{"formula": "Re1 S4 W1", "sg": "Pmmn", "xc": "r2SCAN+rVV10", "density of states within about 0.4 eV of the Fermi level [states/eV per atom]": 0.387}
{"formula": "Bi1 Cd1 Cl1 S2", "sg": "C2/m", "xc": "DFT (PBEsol)", "hole mass (harmonic mean over directions) [m_e]": 0.925, "shear modulus (Hill average) [GPa]": 21.23, "Young's modulus (Hill average) [GPa]": 55.03, "Poisson's ratio (Hill average)": 0.296, "longitudinal speed of sound in a polycrystal [km/s]": 3.493}
{"formula": "Nb3 S4", "sg": "P6_3/m", "case": "substitutional O impurity at the S site (6-fold site), on 1 of 16 sublattice sites", "xc": "r2SCAN meta-GGA", "lattice constant a [Å]": 9.610, "lattice constant c [Å]": 3.328, "mean distance from the doped site to its 6 nearest neighbours [Å]": 2.484, "change in volume per atom [%]": -2.411}
{"formula": "Al3 Cu1 Ru2", "sg": "P4/mmm", "xc": "DFT (PBEsol)", "remark": "without LO-TO splitting", "highest zone-center phonon [cm⁻¹]": 377}